Q: What does HSE06 give for orthorhombic ZnCdAs2 (space group Pca21, No. 29) (carriers: holes)?
A: The hole mass in HSE06, in the lightest direction is 0.21 mₑ, the hole mass in HSE06, in the heaviest direction is 0.71 mₑ, the assured density-of-states mass of the holes in HSE06 is 0.40 mₑ, the complexity factor of the holes in HSE06 is 1.1, the assured complexity factor of the holes in HSE06 is 1.1 and the least vertical distance from the holes' band to the next, near its edge, in HSE06 is 0.39 eV.

Task: estimate the HSE06 result for tetragonal Ga2GeTe (space group I-42d, No. 122) (carriers: holes).
Answer: hole mass in HSE06, in the lightest direction 0.28 mₑ, hole mass in HSE06, in the heaviest direction 0.37 mₑ, assured density-of-states mass of the holes in HSE06 0.28 mₑ, complexity factor of the holes in HSE06 0.9, assured complexity factor of the holes in HSE06 0.9 and least vertical distance from the holes' band to the next, near its edge, in HSE06 0.07 eV